Calculated properties

am-InGaZnO4, O atom (bonded to 2 In and 2 Zn; 3.52 Å from the defect) at an O vacancy holding one H (charge +1; as H on metal; the missing O was bonded to 2 In, 1 Ga and 1 Zn; nearest metals Ga at 1.7 Å, In at 2.4 Å, Zn at 2.6 Å, In at 2.8 Å and Zn at 3.2 Å)
functional: r2SCAN meta-GGA
remark: such values missed their lab check; a learned potential made the glass
¹⁷O quadrupole coupling C_Q (eQV_zz/h): -3.12 MHz
electric field gradient asymmetry parameter: 0.44